[r2SCAN+rVV10] LaO9Sb3 in Cmcm: energy of sulphidation by H2S = -1.38 eV per H₂S